DFT results

formula, symmetry, theory, atomic volume [Å³ per atom]
Ba3FeO4, P6_3/m, HSE06 hybrid DFT, 19.7
CaGa2As2, R-3m, r²SCAN+rVV10, 22.6
PdPtAu, Cmcm, r2SCAN meta-GGA, 15.9
LaPtAu, P4/nmm, r²SCAN+rVV10, 22.3